DFT results

At the transition-state theory on rev-vdW-DF2//r²SCAN+rVV10 (no better than guessing on published processes) level, the initial uptake of tricarbonyl(1,3-cyclohexadiene)ruthenium after the inhibitor acetic acid (100 Pa; a full layer wherever it stays) on bare TiN(100) versus amorphous SiO2 with 4.1 OH per nm² (precursor at 10 Pa) (remark: this method missed its lab check on sticking probabilities; first steps on ideal surfaces, not a film's selectivity; one patch of a glass that a learned potential made; the slab has a lower form; this approach missed its lab check on selectivity; uptake on TiN(100) may be too low) shows a log10 of the uptake rate on TiN(100) over that on SiO2 (150 °C) of -31.2.